compound & system & theory & remark & Wiberg bond order between the central Al and the leaving N & IAO atomic charge at the Al centre [e] & IAO-derived partial atomic charge on the N being displaced [e] \\
\hline
the third transition state in the aqueous oxidation of the Al-N bond of Al(OH)2(H2O)-NH2 (a cluster model of AlN) by Br2 & 3 further explicit waters, etchant at 1 mol/L, multistep oxidation; at this point: Al-N breaks & ωB97M-V/SMD//B3LYP-D4 & a structure keeps a stray imaginary mode & 0.08 & 1.56 & -0.69 \\
the second transition state in the aqueous cleavage of the Al-N bond of Al(OH)2(H2O)-NH2 (a cluster model of AlN) by HCl & 3 further explicit waters, etchant at 1 mol/L, its parts already together, a path on which the metal first binds the new group; at this point: Al-N breaks & ωB97M-V/SMD//B3LYP-D4 & - & 0.10 & 1.38 & -0.84 \\